N substituting for O near the a-SiO$_{2}$/a-InGaZnO$_{4}$ interface (1.3 Å into the amorphous InGaZnO4 from interface 1, at a site bonded to 1 Ga + 2 In) was studied in TASK (remark: one site in one model; a metastable level in HSE06; the glass itself may hold the carrier; not converged with the cell's size; the same calculation in HSE06 missed its lab check), where its defect level (+1/0) above E$_{V}$ of a-InGaZnO$_{4}$ equals 0.13 eV.

substitutional nitrogen (N_O) with additional hydrogen near the a-Al$_{2}$O$_{3}$/a-InGaZnO$_{4}$ heterointerface (6.5 Å into the amorphous InGaZnO4 from interface 1) was studied in r²SCAN (remark: one site in one model; a metastable level in HSE06; the glass itself may hold the carrier; the passivant doesn't stay bonded at the defect; includes a wider rearrangement of the stack; the same calculation in HSE06 missed its lab check), where its defect level (+3/+2) above E$_{V}$ of a-InGaZnO$_{4}$ equals 1.45 eV.

Ga substituting for Hf near the a-HfO$_{2}$/a-InGaZnO$_{4}$ interface (5.9 Å into the amorphous HfO2 from interface 2, at a site bonded to 7 O) was studied in TASK (remark: one site in one model; the glass itself may hold the carrier; involves a charge at which the stack's own anions bond to each other; the same calculation in HSE06 missed its lab check), where its defect level (+1/-1) above E$_{V}$ of a-InGaZnO$_{4}$ equals 0.52 eV.